At the r2SCAN+SOC level, CB electrons in orthorhombic antimony(III) selenide (Fdd2, no. 43) (remark: The undoped crystal's own electrons and holes change the coefficient by 10 μV/K or more up to 10¹⁹ per cm³ at 600 K and up to 10²⁰ at 900 K, and the second set's often at heavier doping and lower temperature too. Those values hang on the gap, and on giving electrons and holes the same relaxation time. r2SCAN usually makes a gap too narrow. HSE06 gives these bands a gap of 0.39 eV) shows a S at carrier concentration 1e+18 cm⁻³ and T = 900 K of -40 μV/K, a S at carrier concentration 1e+19 cm⁻³ and T = 900 K of -111 μV/K, a S at carrier concentration 1e+20 cm⁻³ and T = 900 K of -202 μV/K and a S at carrier concentration 1e+21 cm⁻³ and T = 900 K of -91 μV/K.